{"formula": "wurtzite LaN", "sg": "P63mc", "xc": "r2SCAN", "net spin moment [μB/atom]": 0.00}